Simulation summary

formula & symmetry & method & result \\
\hline
O$_{2}$Sn & Ibam, orthorhombic & r²SCAN & highest zone-center phonon frequency of the computed cell 886.0 cm⁻¹ \\
Ge$_{3}$SnTe$_{4}$ & P3m1, trigonal & r2SCAN+rVV10 & density of states N(E) averaged over approximately E$_{F}$ ± 0.2 eV 0.096 states/eV per atom \\